crystal	functional	remark	result
MoSi₂N₄/BiTeCl bilayer	r2SCAN+rVV10 with HSE06 band edges	unreliable, as it has next to no gap	conduction-band edge of MoSi₂N₄ above that of BiTeCl 2.306 eV
GaTe/BiTeI bilayer	r2SCAN+rVV10 with HSE06 band edges	-	conduction-band edge of GaTe above that of BiTeI 1.771 eV
GaSe/GeBi₂Te₄ bilayer	r2SCAN+rVV10 with HSE06 band edges	-	conduction-band edge of GaSe above that of GeBi₂Te₄ 1.411 eV
GaSe on Bi2Se3	r2SCAN+rVV10 with HSE06 band edges	-	conduction-band edge of GaSe above that of Bi₂Se₃ 2.096 eV
PbI2 on arsenene	r2SCAN+rVV10 with HSE06 band edges	-	conduction-band edge of PbI₂ above that of arsenene -0.758 eV
PbBi₂Te₄/HfS₂ bilayer	r2SCAN+rVV10 with HSE06 band edges	-	conduction-band edge of PbBi₂Te₄ above that of HfS₂ -0.267 eV
Bi2Te2S on GeH	r2SCAN+rVV10 with HSE06 band edges	unreliable, as it has next to no gap	conduction-band edge of Bi₂Te₂S above that of GeH -1.839 eV
HfSe₃/PbI₂ bilayer	r2SCAN+rVV10 with HSE06 band edges	-	conduction-band edge of HfSe₃ above that of PbI₂ -0.313 eV
TeO₂/SnS bilayer	r2SCAN+rVV10 with HSE06 band edges	-	conduction-band edge of TeO₂ above that of SnS -0.018 eV
Bi2Se3 on GeSe	r2SCAN+rVV10 with HSE06 band edges	unreliable, as it has next to no gap	conduction-band edge of Bi₂Se₃ above that of GeSe -2.210 eV
WTeSe/Bi₂Se₃ bilayer	r2SCAN+rVV10 with HSE06 band edges	unreliable, as it has next to no gap	conduction-band edge of WTeSe above that of Bi₂Se₃ 1.498 eV